formula; symmetry; system; functional; remark; result
Ga7AlP4As4; R3m; -; r2SCAN; -; "lattice constant a 3.933 Å; lattice constant c 77.09 Å"
HfAuAg; P4/nmm, tetragonal; Ni replacing Au (Ni_Au), 1 in 8; r2SCAN; -; "lattice constant a 3.425 Å; lattice constant c 9.434 Å; mean distance from the doped site to its 14 nearest neighbours 3.024 Å; change in volume per atom -1.280 %"
rock-salt indium arsenide; -; -; r2SCAN; -; lattice constant a 5.682 Å
Pb₃CdSSe₃; P1, triclinic; Ga replacing Cd (Ga_Cd), 1 in 4; r2SCAN; doubtful: the cells may differ in a second way, such as a distortion that only some of them made, so their differences needn't come from the stated change; "lattice constant a 4.310 Å; lattice constant b 7.281 Å; lattice constant c 7.373 Å; change in volume per atom 1.139 %"
Ga₃AlAs₂Sb₂; Cmm2, orthorhombic; Be replacing Al (Be_Al), 1 in 4; r2SCAN; -; "lattice constant a 8.294 Å; lattice constant b 8.297 Å; lattice constant c 5.888 Å; mean distance from the doped site to its 4 nearest neighbours 2.380 Å; change in volume per atom -1.913 %"
Ba₂CuO₄; Fmmm, orthorhombic; -; r2SCAN; -; "lattice constant a 5.668 Å; lattice constant b 5.673 Å; lattice constant c 12.93 Å; density 6.425 g/cm³; mean distance to the nearest neighbour 2.166 Å; mean distance from Cu to its 6 nearest neighbours 1.973 Å"
LiBi3O4At2; Amm2; -; HSE06; -; "lattice constant a 5.605 Å; lattice constant b 5.611 Å; lattice constant c 13.87 Å; density 8.511 g/cm³; mean distance to the nearest neighbour 2.444 Å; shortest distance between two atoms 2.096 Å"
CaY₂HfAs₄; P2/m, monoclinic; Bi replacing Ca (Bi_Ca), 1 in 4; r2SCAN; -; "lattice constant a 6.987 Å; lattice constant b 4.049 Å; lattice constant c 7.071 Å; mean distance from the doped site to its 6 nearest neighbours 2.891 Å; change in volume per atom 0.424 %"